When As2Sb2Se2STe3 in P-1 is calculated with PBE+D3(BJ), the energy of mixing from As2Sb2S3Te3 and As2Sb2Se3Te3 in the C2/m structure is 3.760 meV/atom.